First-principles data

We ran ωB97M-V//ωB97X-D3(BJ) on the gas-phase dipolar dissociation e⁻ + Mo(NH3) → NH3⁺ + Mo⁻ + e⁻ (remark: not checked against measurements; a ground state's spin is unsure) and found that its 0 K thermochemical threshold energy is 9.70 eV.

We ran harmonic transition-state theory on rev-vdW-DF2 on CH3CCHCCH3_ads → CH3CCHCCH2_ads + H_ads on aluminum-terminated RuAl(100) (remark: this method missed its lab check on barriers) and found that its log10 k_fwd (s⁻¹) at 200 °C is 0.5, its log10 k_fwd (s⁻¹) at 300 °C is 2.5, its log10 k_fwd (s⁻¹) at 400 °C is 4.0 and its log10 kb (s⁻¹ per site, unit coverages) at 300 °C is 4.8.

We ran ωB97M-V/SMD//B3LYP-D4 on the second transition state in the aqueous cleavage of the Si-O bond of Si(OH)2(O⁻)-OSiH3 (a cluster model of SiO2 in an alkali) by HF (3 further explicit waters, etchant at 1 mol/L, associative path; at this point: Si-O breaks) and found that its WBI of the Si–O bond to the leaving group is 0.21, its IAO net charge q(Si) of the central atom is 1.94 e and its intrinsic atomic orbital (IAO) charge of the departing oxygen is -1.04 e.

When the gas-phase reaction BF2(OH) → BF(OH) + F is calculated with a collision-limit estimate on r2SCAN-D4//PBE0-D3(BJ) (remark: not checked against measurements), the log10 of the upper limit to the high-pressure-limit rate constant (s⁻¹) at 200 °C is -58.4, the log10 of the upper limit to the high-pressure-limit rate constant (s⁻¹) at 300 °C is -45.2 and the log10 of the upper limit to the high-pressure-limit rate constant (s⁻¹) at 400 °C is -35.9.